Simulation summary

Task: estimate the GGA-PBEsol result for NbTi2Mo3N6 [P3m1, #156].
Answer: DOS within ~0.4 eV of E_F 0.521 states/eV per atom

Q: What does RPBE give for LaMnFeGe2 [I-4m2, #119] (+1.5% [110] uniaxial strain) (remark: doubtful)?
A: The calculated band gap is 0.0 eV.